Computed values

Within r2SCAN+rVV10, the etch step (*Ge)(*Si)(*SiF)GeF + HF(g) → (*Ge)(*SiF)GeF2 + *SiH (HF breaking the Ge-Si back bond) on Si0.5Ge0.5(100)-(2×1), with one F on each dimer atom (at the Ge that starts bonded to F at 1.75, Si at 2.40, Si at 2.47 and Ge at 2.44 Å, whose 2.40 Å bond breaks, 1.22 nm² cell) (remark: one random arrangement of the alloy) is found to have a length of the new Ge-F bond in the product of 1.74 Å and a length of the new Si-H bond in the product of 1.49 Å.